compound, system, functional, remark, result
a Ga vacancy near the interface of amorphous Al2O3 on amorphous InGa3Zn2O8, 2.2 Å into the amorphous InGa3Zn2O8 from interface 1, TASK, one site in one model; one charge is only metastable; the glass itself may hold the carrier; the same calculation in HSE06 missed its lab check, thermodynamic transition level ε(+2/+1) relative to the valence band maximum of amorphous InGa3Zn2O8 -0.40 eV
oxygen vacancy with incorporated hydrogen near the interface between amorphous HfO2 and the amorphous InGa3Zn2O8 beneath it, 0.2 Å into the a-HfO2 from interface 1, TASK, one site in one model; one charge is only metastable; the glass itself may hold the carrier; the passivant doesn't stay bonded at the defect; its depth differs with its charge; the same calculation in HSE06 missed its lab check, thermodynamic transition level ε(+3/+1) relative to the valence band maximum of amorphous InGa3Zn2O8 2.95 eV